Relaxed structures from a DFT study of these cases:
- Nb in place of one Al atom in the top plane of the Al/Rh-terminated RhAl(110) surface
- Nb in place of one Al atom 2.2 Å below the Al/Rh-terminated RhAl(110) surface
- Nb in place of one Al atom 4.3 Å below the Al/Rh-terminated RhAl(110) surface

They can include metastable forms, forms that only their symmetry keeps from distorting, and reference structures, such as a clean host or a free molecule. Many lattices were held, and may come from another functional. Learned potentials proposed many of the starting structures, and made any amorphous part.

A slab (35 Al, 1 Nb and 36 Rh atoms), relaxed in rev-vdW-DF2 with the first 24 atoms held:
72
Lattice="8.9631 0 0 -2.9877 8.4505 0 0 0 24.1" pbc="T T F"
Rh 4.482 0 5.5
Al 1.992 0.704 5.5
Rh -0.498 1.408 5.5
Al 5.975 2.113 5.5
Rh 3.486 2.817 5.5
Al 0.996 3.521 5.5
Rh -1.494 4.225 5.5
Al 4.979 4.929 5.5
Rh 2.49 5.634 5.5
Al 0 6.338 5.5
Rh -2.49 7.042 5.5
Al 3.984 7.746 5.5
Al 0 0 7.613
Rh 6.473 0.704 7.613
Al 3.984 1.408 7.613
Rh 1.494 2.113 7.613
Al -0.996 2.817 7.613
Rh 5.477 3.521 7.613
Al 2.988 4.225 7.613
Rh 0.498 4.929 7.613
Al -1.992 5.634 7.613
Rh 4.482 6.338 7.613
Al 1.992 7.042 7.613
Rh -0.498 7.746 7.613
Rh 4.481 0.002 9.722
Al 1.993 0.704 9.714
Rh -0.498 1.408 9.727
Al 5.974 2.112 9.714
Rh 3.486 2.815 9.722
Al 0.995 3.519 9.71
Rh 7.467 4.223 9.723
Al 4.981 4.928 9.71
Rh 2.49 5.634 9.712
Al -0.001 6.339 9.71
Rh -2.487 7.044 9.723
Al 3.984 7.748 9.71
Al 0.004 0.001 11.845
Rh 6.466 0.699 11.826
Rh 1.501 2.118 11.826
Al 7.963 2.815 11.845
Rh 5.466 3.519 11.826
Al 2.983 4.237 11.826
Rh 0.496 4.928 11.811
Al -1.992 5.634 11.841
Rh 4.483 6.339 11.811
Al 1.996 7.03 11.826
Rh -0.487 7.748 11.826
Al 3.983 1.408 11.854
Rh 4.486 -0.001 13.939
Rh -0.498 1.408 13.907
Rh 3.481 2.817 13.939
Rh 7.46 4.225 13.905
Rh 2.49 5.634 13.899
Rh -2.481 7.042 13.905
Al 1.98 0.7 13.97
Al 5.987 2.116 13.97
Al 0.984 3.537 13.966
Al 4.975 4.949 13.963
Al 0.004 6.318 13.963
Al 3.995 7.73 13.966
Rh 6.492 0.687 15.968
Rh 1.475 2.13 15.968
Rh 5.464 3.546 15.966
Rh 0.489 4.929 15.97
Rh 4.49 6.338 15.97
Rh -0.484 7.721 15.966
Nb 3.983 1.409 16.169
Al 7.945 2.834 16.18
Al 2.97 4.25 16.247
Al -1.992 5.634 16.207
Al 2.009 7.018 16.247
Al -2.966 8.433 16.18

A slab (35 Al, 1 Nb and 36 Rh atoms), relaxed in rev-vdW-DF2 with the first 24 atoms held:
72
Lattice="8.9631 0 0 -2.9877 8.4505 0 0 0 24.1" pbc="T T F"
Rh 4.482 0 5.5
Al 1.992 0.704 5.5
Rh -0.498 1.408 5.5
Al 5.975 2.113 5.5
Rh 3.486 2.817 5.5
Al 0.996 3.521 5.5
Rh -1.494 4.225 5.5
Al 4.979 4.929 5.5
Rh 2.49 5.634 5.5
Al 0 6.338 5.5
Rh -2.49 7.042 5.5
Al 3.984 7.746 5.5
Al 0 0 7.613
Rh 6.473 0.704 7.613
Al 3.984 1.408 7.613
Rh 1.494 2.113 7.613
Al -0.996 2.817 7.613
Rh 5.477 3.521 7.613
Al 2.988 4.225 7.613
Rh 0.498 4.929 7.613
Al -1.992 5.634 7.613
Rh 4.482 6.338 7.613
Al 1.992 7.042 7.613
Rh -0.498 7.746 7.613
Rh 4.479 0 9.724
Al 1.989 0.709 9.703
Rh 8.463 1.407 9.721
Al 5.975 2.113 9.712
Rh 3.488 2.818 9.721
Al 0.999 3.516 9.703
Rh -1.492 4.226 9.724
Al 4.98 4.931 9.715
Rh 2.49 5.633 9.724
Al 0 6.338 9.713
Rh -2.49 7.043 9.724
Al 3.983 7.745 9.715
Al 8.959 0.003 11.842
Rh 6.47 0.705 11.825
Al 3.981 1.412 11.84
Rh 1.494 2.113 11.815
Al -0.993 2.814 11.84
Rh 5.482 3.52 11.825
Al 2.992 4.223 11.842
Rh 0.505 4.917 11.818
Al -1.99 5.633 11.846
Rh 4.482 6.338 11.832
Al 1.991 7.043 11.846
Rh -0.505 7.759 11.818
Rh 4.482 0.02 13.925
Rh 8.458 1.404 13.905
Rh 3.493 2.821 13.905
Rh 7.469 4.205 13.925
Rh 2.512 5.624 13.925
Rh 6.452 7.051 13.925
Al 1.982 0.726 13.988
Al 5.975 2.112 13.982
Al 1.006 3.499 13.988
Al 5.001 4.92 13.989
Al 3.962 7.756 13.989
Nb 0 6.338 14.096
Rh 6.457 0.707 15.978
Rh 1.494 2.113 15.99
Rh 5.494 3.518 15.978
Rh 4.482 6.338 15.975
Rh 0.518 4.889 16.065
Rh -0.518 7.786 16.065
Al 8.926 0.02 16.209
Al 3.992 1.444 16.217
Al 7.959 2.781 16.217
Al 3.024 4.205 16.209
Al 6.953 5.627 16.259
Al 2.01 7.048 16.259

A slab (35 Al, 1 Nb and 36 Rh atoms), relaxed in rev-vdW-DF2 with the first 24 atoms held:
72
Lattice="8.9631 0 0 -2.9877 8.4505 0 0 0 24.1" pbc="T T F"
Rh 4.482 0 5.5
Al 1.992 0.704 5.5
Rh -0.498 1.408 5.5
Al 5.975 2.113 5.5
Rh 3.486 2.817 5.5
Al 0.996 3.521 5.5
Rh -1.494 4.225 5.5
Al 4.979 4.929 5.5
Rh 2.49 5.634 5.5
Al 0 6.338 5.5
Rh -2.49 7.042 5.5
Al 3.984 7.746 5.5
Al 0 0 7.613
Rh 6.473 0.704 7.613
Al 3.984 1.408 7.613
Rh 1.494 2.113 7.613
Al -0.996 2.817 7.613
Rh 5.477 3.521 7.613
Al 2.988 4.225 7.613
Rh 0.498 4.929 7.613
Al -1.992 5.634 7.613
Rh 4.482 6.338 7.613
Al 1.992 7.042 7.613
Rh -0.498 7.746 7.613
Rh 4.482 0 9.726
Al 1.99 0.697 9.714
Rh -0.495 1.407 9.732
Al 5.985 2.109 9.715
Rh 3.493 2.803 9.721
Al 0.985 3.517 9.708
Rh -1.494 4.225 9.737
Al 4.99 4.934 9.708
Rh 2.483 5.647 9.721
Al -0.01 6.341 9.715
Rh 6.47 7.044 9.732
Al 3.985 7.754 9.714
Rh 6.481 0.708 11.837
Rh 1.492 2.088 11.845
Rh 5.501 3.508 11.845
Rh 0.475 4.942 11.845
Rh 4.484 6.362 11.845
Rh -0.505 7.742 11.837
Al 0 0 11.86
Al 3.995 1.382 11.867
Al -0.978 2.808 11.862
Nb 2.988 4.225 11.898
Al 6.953 5.642 11.862
Al 1.98 7.069 11.867
Rh 4.482 0 13.936
Rh -0.493 1.406 13.925
Rh -1.494 4.225 13.919
Rh 6.469 7.045 13.925
Al 1.99 0.692 14.018
Al 5.99 2.105 14.017
Rh 3.498 2.793 13.967
Al 0.98 3.514 14.037
Al 4.995 4.936 14.037
Rh 2.477 5.657 13.967
Al -0.015 6.346 14.017
Al 3.986 7.759 14.018
Rh 6.477 0.706 16.007
Rh 1.503 2.107 16.009
Rh 5.48 3.514 16.009
Rh 0.495 4.937 16.008
Rh 4.472 6.344 16.009
Rh -0.501 7.745 16.007
Al 0 0 16.215
Al -0.991 2.814 16.208
Al 2.987 4.226 16.245
Al 6.966 5.637 16.208
Al 3.994 1.381 16.265
Al 1.981 7.07 16.265
